Simulation summary

Formula & Space group & Case & Method & Calculated smallest direct gap [eV] \\
\hline
NaAg2AlF6 & Fm-3m, #225 & - & PBEsol+D3(BJ) & 2.429 \\
Cd3Zn3S4Se2 & C2/m, #12 & at the lattice parameters of Cd3Sn3S4Se2 & LAK & 1.078 \\